Cu2Mg2Se2S (R3m) was studied in PBEsol, Reuss's bound at 300 K, where its PBEsol Reuss bulk modulus K_R at 300 K equals 72.1 GPa.
Within PBEsol, Reuss's bound at 300 K, Al4CO4 (Cc) is found to have a PBEsol Reuss bulk modulus K_R at 300 K of 127 GPa.
Within PBEsol, Reuss's bound at 300 K, KCu4Se4 (Cmmm) is found to have a PBEsol Reuss bulk modulus K_R at 300 K of 17 GPa.
Within PBEsol, Reuss's bound at 300 K, Li3CuO2 (Ibam) is found to have a PBEsol Reuss bulk modulus K_R at 300 K of 77.8 GPa.